Simulation summary

At the harmonic transition-state theory on optB88-vdW//rev-vdW-DF2 level, the reaction CH3CH(CH3)NCHCHNC(CH2)CH3* → CH3CH(CH3)NCHCHN* + CH3CCH2* on Ni/Si-terminated NiSi(111) (remark: the same calculation in rev-vdW-DF2 missed its lab check on barriers) shows a log10(k<sub>f</sub>/s⁻¹) at 200 °C of 0.6, a log10(k<sub>f</sub>/s⁻¹) at 300 °C of 3.0, a log10(k<sub>f</sub>/s⁻¹) at 400 °C of 4.6, a 300 °C reverse rate constant per site at unit coverages, log10(k/s⁻¹) of -1.3 and a log10 γ at 300 °C, γ = reaction probability per gas-surface collision of 0.0.

At the harmonic transition-state theory on RPBE//rev-vdW-DF2 level, the splitting of adsorbed SiBr<sub>3</sub> into adsorbed SiBr<sub>2</sub> and one bromine adatom on the silicon-terminated (10-11) plane of hexagonal MoSi<sub>2</sub> (remark: the surface itself rearranges) shows a log10(k<sub>f</sub>/s⁻¹) at 200 °C of 11.8, a log10(k<sub>f</sub>/s⁻¹) at 300 °C of 12.0, a log10(k<sub>f</sub>/s⁻¹) at 400 °C of 12.1 and a 300 °C reverse rate constant per site at unit coverages, log10(k/s⁻¹) of 4.3.

At the harmonic transition-state theory on RPBE//rev-vdW-DF2 level, RuH(PF<sub>2</sub>)<sub>2</sub>(PF<sub>3</sub>)* dissociation into RuH(PF<sub>2</sub>)(PF<sub>3</sub>)* and PF<sub>2</sub>* on Ru(0001) (remark: an earlier saddle may be higher) shows a log10(k<sub>f</sub>/s⁻¹) at 200 °C of 4.8, a log10(k<sub>f</sub>/s⁻¹) at 300 °C of 6.1, a log10(k<sub>f</sub>/s⁻¹) at 400 °C of 7.0 and a 300 °C reverse rate constant per site at unit coverages, log10(k/s⁻¹) of 7.8.

According to harmonic transition-state theory on r2SCAN+rVV10//rev-vdW-DF2, the formation of SiHN(C(CH<sub>3</sub>)(NCH(CH<sub>3</sub>)<sub>2</sub>))(CH(CH<sub>3</sub>)<sub>2</sub>) and atomic hydrogen from SiH<sub>2</sub>N(C(CH<sub>3</sub>)(NCH(CH<sub>3</sub>)<sub>2</sub>))(CH(CH<sub>3</sub>)<sub>2</sub>) on Ni-terminated δ-Ni<sub>2</sub>Si(100) (all species adsorbed, axes b < a < c) (remark: the same calculation in rev-vdW-DF2 missed its lab check on barriers) has a log10(k<sub>f</sub>/s⁻¹) at 200 °C of 10.2, a log10(k<sub>f</sub>/s⁻¹) at 300 °C of 10.8, a log10(k<sub>f</sub>/s⁻¹) at 400 °C of 11.1 and a 300 °C reverse rate constant per site at unit coverages, log10(k/s⁻¹) of 10.1.

At the harmonic transition-state theory on RPBE//rev-vdW-DF2 level, the surface reaction HCOOH_ads → CHOH_ads + O_ads on Mo(110) with 5.3 × 10¹⁴ cm⁻² of preadsorbed Cl (periodic surface cell of 1.12 square nanometres) (remark: the layer rearranges into a higher form than its reference, and a lower one may exist; the barrier may be too high, as the path starts above the reactants' lowest state) shows a log10(k<sub>f</sub>/s⁻¹) at 200 °C of 11.2, a log10(k<sub>f</sub>/s⁻¹) at 300 °C of 11.6 and a log10(k<sub>f</sub>/s⁻¹) at 400 °C of 11.8.

At the harmonic transition-state theory on rev-vdW-DF2 level, the reaction Ru(tmm)(CO)* → Ru(CO)* + tmm* on Al-terminated RuAl(100) (tmm: trimethylenemethane) (remark: this method missed its lab check on barriers; DFT didn't follow the whole path; an earlier saddle may be higher) shows a log10(k<sub>f</sub>/s⁻¹) at 200 °C of 2.0, a log10(k<sub>f</sub>/s⁻¹) at 300 °C of 3.7, a log10(k<sub>f</sub>/s⁻¹) at 400 °C of 4.9 and a 300 °C reverse rate constant per site at unit coverages, log10(k/s⁻¹) of 3.9.

According to harmonic transition-state theory on optB88-vdW//rev-vdW-DF2, I loss from SiI<sub>2</sub>* to give SiI* and I* on the Si-terminated (210) facet of TiSi (axis convention b < c < a) (remark: the same calculation in rev-vdW-DF2 missed its lab check on barriers; a bond is so stretched that an adsorbate may be little more than its pieces) has a log10(k<sub>f</sub>/s⁻¹) at 200 °C of 11.8, a log10(k<sub>f</sub>/s⁻¹) at 300 °C of 12.0 and a log10(k<sub>f</sub>/s⁻¹) at 400 °C of 12.1.

According to harmonic transition-state theory on RPBE//rev-vdW-DF2, the reaction CH2OH* → HCHO* + H* on Si-terminated C54-TiSi2(111) has a log10(k<sub>f</sub>/s⁻¹) at 200 °C of 5.4, a log10(k<sub>f</sub>/s⁻¹) at 300 °C of 6.6, a log10(k<sub>f</sub>/s⁻¹) at 400 °C of 7.4 and a 300 °C reverse rate constant per site at unit coverages, log10(k/s⁻¹) of 3.0.

At the harmonic transition-state theory on rev-vdW-DF2 level, the reaction HCN* → CH* + N* on Si-terminated ZrSi2(021) (axes c < a < b) (remark: this method missed its lab check on barriers) shows a log10(k<sub>f</sub>/s⁻¹) at 200 °C of 0.7, a log10(k<sub>f</sub>/s⁻¹) at 300 °C of 2.9, a log10(k<sub>f</sub>/s⁻¹) at 400 °C of 4.5, a 300 °C reverse rate constant per site at unit coverages, log10(k/s⁻¹) of -7.3 and a log10 γ at 300 °C, γ = reaction probability per gas-surface collision of 0.0.

According to harmonic transition-state theory on RPBE//rev-vdW-DF2, MoO<sub>2</sub>(HBr)(NH<sub>2</sub>)_ads → MoO<sub>2</sub>(NH<sub>2</sub>)_ads + HBr_ads on Mo<sub>2</sub>N(001) (β phase, Mo/N surface termination) (remark: only an estimate, as no saddle converged; further bonds break past the saddle) has a log10(k<sub>f</sub>/s⁻¹) at 200 °C of 11.7, a log10(k<sub>f</sub>/s⁻¹) at 300 °C of 11.9, a log10(k<sub>f</sub>/s⁻¹) at 400 °C of 12.1 and a 300 °C reverse rate constant per site at unit coverages, log10(k/s⁻¹) of 11.3.

At the harmonic transition-state theory on optB88-vdW//rev-vdW-DF2 level, Ir(211): Ir(CH<sub>3</sub>C(O)CC(CH<sub>3</sub>)O)(CO)<sub>2</sub>* -> Ir(CO)<sub>2</sub>* + CH<sub>3</sub>C(O)CC(CH<sub>3</sub>)O* (remark: the same calculation in rev-vdW-DF2 missed its lab check on barriers) shows a log10(k<sub>f</sub>/s⁻¹) at 200 °C of 8.8, a log10(k<sub>f</sub>/s⁻¹) at 300 °C of 9.5, a log10(k<sub>f</sub>/s⁻¹) at 400 °C of 9.9 and a 300 °C reverse rate constant per site at unit coverages, log10(k/s⁻¹) of 4.1.

At the harmonic transition-state theory on r2SCAN+rVV10//rev-vdW-DF2 level, the reaction cyclo[CCHCH2CHCHCHCHCH]* → cyclo[CCCH2CHCHCHCHCH]* + H* on Si-terminated IrSi(011) (axes b < a < c) (remark: the same calculation in rev-vdW-DF2 missed its lab check on barriers) shows a log10(k<sub>f</sub>/s⁻¹) at 200 °C of 3.7, a log10(k<sub>f</sub>/s⁻¹) at 300 °C of 5.6, a log10(k<sub>f</sub>/s⁻¹) at 400 °C of 7.0 and a 300 °C reverse rate constant per site at unit coverages, log10(k/s⁻¹) of 4.7.